Simulation summary

Within BEEF-vdW, vanadium oxide (VO₂) (No. 225) is found to have an energy of formation of -2.04 eV per atom. As measured, VO2 (monoclinic, P21/c) has a formation enthalpy of -718 kJ/mol (298 K).

S₅Sn₃Te (No. 157) was studied in vdW-DF-cx, where its energy of formation equals -0.46 eV per atom.

Y8AsP3Sb4 (I4/mmm) was studied in PBEsol, where its energy of formation equals -1.33 eV per atom.

CdPb₄Se₃Te₂ (No. 8) was studied in r2SCAN+rVV10, where its energy of formation equals -0.57 eV per atom.

Within HSE06, AsGaS₄ (No. 82) is found to have an energy of formation of -0.34 eV per atom.

Within r2SCAN, Ru4SiGe (Pmc21) is found to have an energy of formation of -0.24 eV per atom.

AlAsGa₂Se₃ (No. 8) was studied in r2SCAN, where its energy of formation equals -0.72 eV per atom.

Within PBEsol, the Co-Rh-Ir compound Co₈RhIr (No. 156) is found to have an energy of formation of 0.07 eV per atom.